DFT results

With PBEsol on r2SCAN+rVV10 geometries, we obtain for an isolated slab with 6 metal-atom layers built from bulk ferroelectric Pca21 ZrO2 in the (100) orientation (scandium substituted for zirconium in the second cation layer, 2 Sc and 1 oxygen vacancy per 51 Å² (1×2) cell, bare surfaces, polar axis along c) (remark: not checked against measurements; includes a move of the O vacancy to the surface) a solution energy (taking up bixbyite Sc2O3 and giving off monoclinic ZrO2) of 0.311 eV per Sc and a change on doping in the vacuum-level step (face near the dopants minus far face) of 0.07 eV.